| compound | symmetry | system | method | remark | result |
|---|---|---|---|---|---|
| Ta5WRu4 | P4/mmm | - | hybrid DFT (HSE06) | doubtful: the cell is unstable against strain in DFT | elastic stiffness c11 247.8 GPa; elastic stiffness c12 369.6 GPa; elastic stiffness c13 203.5 GPa; elastic stiffness c33 423.3 GPa; elastic stiffness c44 100.3 GPa |
| Fe2In3Mn | P4/mmm | - | DFT-PBEsol | not the ground state | elastic stiffness c11 168.1 GPa; elastic stiffness c12 73.83 GPa; elastic stiffness c13 85.81 GPa; elastic stiffness c33 108.7 GPa; elastic stiffness c44 65.14 GPa; Poisson's ratio from the Hill-averaged bulk and shear moduli 0.321 |
| AuCoGe2Pt2 | P-6m2 | - | MACE-MPA-0 (machine-learned potential) | - | elastic stiffness c11 177.2 GPa; elastic stiffness c12 214.7 GPa; elastic stiffness c13 126.4 GPa; elastic stiffness c33 186.6 GPa; elastic stiffness c44 6.87 GPa |
| SeSnZn | R3m | - | SevenNet-0 (machine-learned potential) | doubtful: it relaxed to a cell whose proportions differ from the given one's by over 8% | elastic stiffness c11 28.19 GPa; elastic stiffness c12 14.75 GPa; elastic stiffness c13 11.54 GPa; elastic stiffness c33 97.54 GPa; elastic stiffness c44 -2.15 GPa |
| caesium tribromide | R-3m | - | DFT-PBEsol | - | elastic stiffness c11 8.06 GPa; elastic stiffness c12 7.42 GPa; elastic stiffness c13 5.72 GPa; elastic stiffness c33 9.54 GPa; elastic stiffness c44 -0.21 GPa |
| Mn2Sc | Fd-3m | - | PET-OMat-S (machine-learned potential) | - | elastic stiffness c11 138.5 GPa; elastic stiffness c12 103.2 GPa; elastic stiffness c44 -10.14 GPa |
| YFeGa | P4/nmm | - | MACE-MPA-0 (machine-learned potential) | - | elastic stiffness c11 97.57 GPa; elastic stiffness c12 26.93 GPa; elastic stiffness c13 52.59 GPa; elastic stiffness c33 89.13 GPa; elastic stiffness c44 -365.2 GPa |
| Mn2NbSc | P4/mmm | - | SevenNet-0 (machine-learned potential) | - | elastic stiffness c11 195.9 GPa; elastic stiffness c12 97.50 GPa; elastic stiffness c13 93.53 GPa; elastic stiffness c33 167.2 GPa; elastic stiffness c44 -11.35 GPa |
| Cu6Sn | R-3m | - | MACE-MPA-0 (machine-learned potential) | - | elastic stiffness c11 194.1 GPa; elastic stiffness c12 92.25 GPa; elastic stiffness c13 74.21 GPa; elastic stiffness c33 193.5 GPa; elastic stiffness c44 22.40 GPa |
| AlCu | Pm-3m | on the lattice of NiAl | DFT (r2SCAN) | doubtful | elastic stiffness c11 203.8 GPa; Poisson's ratio from the Hill-averaged bulk and shear moduli 0.419 |
| OSW | P4/nmm | - | PET-OMat-S (machine-learned potential) | - | elastic stiffness c11 241.9 GPa; elastic stiffness c12 57.97 GPa; elastic stiffness c13 -3.85 GPa; elastic stiffness c33 35.25 GPa; elastic stiffness c44 -17.61 GPa |
| Al3Ga2PdZn3 | P-62m | - | PET-MAD-S 1.6 (machine-learned potential) | doubtful: the cell is unstable against strain in DFT | elastic stiffness c11 106.2 GPa; elastic stiffness c12 107.1 GPa; elastic stiffness c13 70.35 GPa; elastic stiffness c33 84.82 GPa; elastic stiffness c44 -11.45 GPa |
| CsNbO3 | R3m | - | DFT-PBEsol | doubtful: the cell is unstable against strain in DFT | elastic stiffness c11 156.4 GPa; elastic stiffness c12 47.64 GPa; elastic stiffness c13 16.29 GPa; elastic stiffness c33 163.7 GPa; elastic stiffness c44 9.38 GPa |
| CdSn3O4 | I4mm | - | MACE-MPA-0+D3(BJ) (machine-learned potential) | doubtful: the cell is unstable against strain in DFT | elastic stiffness c11 124.7 GPa; elastic stiffness c12 11.39 GPa; elastic stiffness c13 18.24 GPa; elastic stiffness c33 26.66 GPa; elastic stiffness c44 -24.10 GPa |
| Cu2CoSn | F-43m | - | SevenNet-0 (machine-learned potential) | - | elastic stiffness c11 119.9 GPa; elastic stiffness c12 140.5 GPa; elastic stiffness c44 38.21 GPa |
| XeCl2 | I4/mmm | - | SevenNet-0+D3(BJ) (machine-learned potential) | doubtful: it relaxed to a cell whose proportions differ from the given one's by over 8% | elastic stiffness c11 19.15 GPa; elastic stiffness c12 20.22 GPa; elastic stiffness c13 10.35 GPa; elastic stiffness c33 25.07 GPa; elastic stiffness c44 5.82 GPa |